First-principles data

L12 Fe3Pt (space group Pm-3m, No. 221); BEEF-vdW; electronic DOS in a window of about ±0.4 eV centered on the Fermi energy: 1.109 states/eV per atom; spin polarization near the Fermi level: -44.63 %; max. atomic spin moment m_s: 2.639 Bohr magnetons [experiment: ordered moment 2.7 μB (ordered fcc, for Fe)]
ordered Zr0.8Ti0.2N (space group R-3m, No. 166); DFT-LDA; electronic DOS in a window of about ±0.4 eV centered on the Fermi energy: 0.358 states/eV per atom